Task: estimate the r2SCAN+rVV10 result for amorphous HfO2 with 6.7 OH per nm², after adsorbing 0.8 HCl per nm² (1.20 nm² cell) (remark: a rebuilt layer, which a real surface needn't reach; from a provisional projection; one patch of a glass that a learned potential made).
Answer: average ICOHP of the H-O bonds for added H coordinated to 1 O -7.79 eV and avg. H-O bond order from ICOBI, added H on 1 O 0.58

Task: estimate the r2SCAN+rVV10 result for substitutional Ti on the W site next to S vacancy in freestanding 2H-WS2 monolayer (remark: depends on the cell's size; such values missed their lab check).
Answer: (0/+) level relative to the valence band maximum -0.19 eV, donor ionization energy (0/+) 2.16 eV and defect level ε(+1/0) with respect to the vacuum level -6.14 eV